First-principles data

Task: estimate the scalar-relativistic LDA result for a two-atom system of uncharged Li and Pb in free space (lowest electronic state found, head-on collision, vs. center-of-mass energy) (remark: not checked against measurements).
Answer: distance of closest approach (at 300 eV) 0.565 Å, distance of closest approach (at 1000 eV) 0.3665 Å and distance of closest approach (at 3000 eV) 0.2283 Å

Q: What does RPBE-D3//r2SCAN+rVV10 give for the H$_{2}$O/wurtzite ZnO(10-10) adsorption system, fluorinated surface with 11.9 fluorine atoms/nm² (0.75 intact molecules per nm²) (remark: not checked against measurements; the surface is metastable, as it has a lower form)?
A: The adsorption energy (negative if bound) is -0.66 eV.

Q: What does LAK ΔSCF on r2SCAN geometries give for a Ti atom (bonded to 5 N at 1.94 to 2.12 Å; 4.1 Å from the defect's centre; 0.3 Å into the electrode from the electrode's outer plane) at H on O's site (2.6 Å into the amorphous HfO2 from the electrode's outer plane) in a stack of sandwich of non-crystalline HfO$_{2}$ between TiN(001) slabs (oxygen content raised by 5.2 atoms per nm²) (remark: atoms' shifts narrowly missed their lab check; one small model of the interface; the stack has a lower, rebuilt form; atoms move off their sites)?
A: The core-level Ti 2p binding-energy shift (relative to the same atom without the defect) is -0.59 eV.

Task: estimate the r2SCAN meta-GGA result for a Ga atom (bonded to 4 O; 3.91 Å from the defect) at interstitial H (charge -1; as H on metal; nearest metals Zn at 1.6 Å, Ga at 1.8 Å, In at 3.1 Å, Ga at 3.2 Å and Ga at 3.2 Å) in amorphous oxide with a metal composition of In:Ga:Zn = 1:2:1 (remark: such values missed their lab check; a learned potential made the glass; usually not the lowest form at this charge).
Answer: quadrupole coupling C_Q of ⁷¹Ga 15.8 MHz and field-gradient asymmetry η 0.86